MACE-MPA-0 (machine-learned potential) run on TaMo2C2 in #12 finished: shear modulus (Hill average) = 131.6 GPa, Young's modulus (Hill average) = 342.6 GPa, elastic constant C11 = 482.1 GPa, elastic constant C12 = 175.8 GPa, elastic constant C13 = 196.3 GPa, elastic constant C33 = 493.5 GPa
PET-MAD-S 1.6 (machine-learned potential) run on CaPdGe in #14 finished: formation energy = -0.82 eV/atom
PBEsol run on KClF6 in R-3, (11-20) surface, 7.5 Å film finished: ionization energy = 8.34 eV
PET-OMat-S (machine-learned potential) run on 1T-TiSe2 in #164, Ti-site Ca (CaTi), 1/9 substitution (remark: doubtful: it includes the strain energy of another functional's geometry) finished: substitution energy = 1.01 eV